the gas-phase dissociation MoCp2Cl2⁺ → MoCp2Cl⁺ + Cl
functional: ωB97M-V//ωB97X-D3(BJ)
remark: not checked against measurements; a ground state's spin is unsure
dissociation energy at 0 K: 2.46 eV

the gas-phase reaction MoO2Br2 + Si(CH3)(OSiH3)3 → MoO2(CH3)Br + SiBr(OSiH3)3, second reactant: a molecular model of a methyl; surface modeled: a low-k organosilicate
functional: transition-state theory with Eckart tunneling on ωB97M-V//ωB97X-D3(BJ) (ωB97X-V for some structures)
remark: not checked against measurements; another of the model's groups binds in the highest saddle, which may lie too low
log10 of the rate constant in cm³ molecule⁻¹ s⁻¹ (100 °C, high-pressure limit): -41.1
log10 of the rate constant in cm³ molecule⁻¹ s⁻¹ (200 °C, high-pressure limit): -36.0
log10 of the rate constant in cm³ molecule⁻¹ s⁻¹ (300 °C, high-pressure limit): -32.6
log10 of the rate constant in cm³ molecule⁻¹ s⁻¹ (400 °C, high-pressure limit): -30.2

gaseous HfS, name: hafnium monosulfide
functional: r2SCAN-D4//ωB97X-D3(BJ)
remark: not checked against measurements
vertical ionization energy: 7.34 eV
adiabatic ionization energy: 7.31 eV

nitrogen incorporated in place of oxygen in an amorphous Ga-Zn-O network (Ga-to-Zn ratio of 2 to 1), at an O site with original Ga–O bond lengths of 1.84, 1.86 and 1.87 Å
functional: r2SCAN
remark: a learned potential made the glass; not checked against measurements, and a related check on crystals missed; the RPA puts such levels lower in energy; one site in one model
transition level below conduction band (+1/-1): 1.34 eV

the reaction WCl5(g) + 13/2 SiHCl3(g) → WSi2(s) + 9/2 SiCl4(g) + 13/2 HCl(g)
functional: r2SCAN+rVV10//rev-vdW-DF2
remark: this method missed its lab check, putting depositions too far uphill
electronic reaction energy: 0.94 eV
reaction free energy with each gas at 1 bar (200 °C): -0.78 eV
reaction free energy with each gas at 1 bar (300 °C): -1.11 eV
reaction free energy with each gas at 1 bar (400 °C): -1.44 eV

monoclinic hafnium dioxide, manganese at the hafnium position (MnHf), charge 0, spin 3/2, about C1 symmetry, nucleus: O with 1 Mn at 2.05 Å and 3 Hf at 2.16 to 2.27 Å, 2.05 Å from the atom with the most spin
functional: HSE06
isotropic ¹⁷O hyperfine coupling a: -0.14 MHz
axial ¹⁷O hyperfine coupling b (A∥ = a + 2b): 2.04 MHz
quadrupole coupling eQVzz/h of ¹⁷O: -2.76 MHz
field-gradient asymmetry η: 0.21
net spin on the atom (in its Voronoi cell): -0.018 electrons
net p spin on the atom (in its PAW sphere): -0.025 electrons

MoN(0001)/w-AlN(0001)/MoN(0001) junction in short circuit with N termination of both electrodes, 8 cation monolayers, NiAs-structured MoN epitaxially strained to the film, atomically sharp interfaces, single domain, layers counted from the interface P points away from
functional: r2SCAN+rVV10
remark: not checked against measurements; an electrode reconstructed
mean cation Bader charge in cation plane 7: 2.40 e
mean cation Bader charge in cation plane 8: 2.41 e

gas-phase dissociative electron attachment e⁻ + nPrNH2 → CH3CH2CHNH2⁻ + H, parent molecule: propylamine
functional: B2GP-PLYP-D3(BJ)//ωB97X-D3(BJ)
remark: not checked against measurements
thermochemical threshold energy at 0 K: 4.17 eV